At the r2SCAN level, TaTi2VO8 [Pmmm] shows a net spin moment of 0.2 Bohr magnetons per atom. According to TPSS, HfSnO4 [R-3m, No. 166] (remark: doubtful: it includes the strain energy of another functional's geometry) has an E_form of -2.5 eV per atom.